First-principles data

With hybrid DFT (HSE06), we obtain for a (010)-oriented monoclinic In4AlN5 surface (Cm) (5.1 Å thick layer) a surface energy σ of 1.6 J m⁻².
With BEEF-vdW, we obtain for an Ag dopant on a Cu site (Ag(Cu)) in monoclinic Cu2SnTe3 (Cm) (1 of 10 replaced) a DOS near E_F (about ±0.4 eV) of 0.214 states/eV per atom.
With GAM, we obtain for a Sn dopant on an Al site (Sn(Al)) in hexagonal PtZn2Al (P6_3/mmc) (1 of 8 replaced) an energy of substitution of 0.3 eV.
With DD-r²SCANH, we obtain for BeH2 (I-42d) a calculated largest energy gap near the Fermi level of 7.404 eV and a calculated HOMO-LUMO energy gap ΔE_HL of 7.404 eV.
With DFT (PBEsol), we obtain for a neutral vacancy on the Rh sublattice (V(Rh)) (5-fold site) in tetragonal Rh5Ge7 (I4mm) (36-site supercell, μ_Ge at the Ge-rich limit) a defect formation energy of 1.8 eV.
Calculations on triclinic TlHSnF6 (P1) with TM yield a calculated largest energy gap near the Fermi level of 4.006 eV and a calculated HOMO-LUMO energy gap ΔE_HL of 4.006 eV.
With rev-vdW-DF2, we obtain for a 2D sheet of monoclinic CdMn2Br6 (C2/m) (2L) a magnetization M of 1.1 Bohr magnetons per atom.
With DFT (PBEsol), we obtain for a slab model of the (11-20) surface of Pt2ZnGe2 (roughly 9 angstroms thick, using the ordered phase's crystallographic axes, outermost platinum atoms replaced by nickel) a DOS near E_F (about ±0.2 eV) of 0.390 states/eV per atom.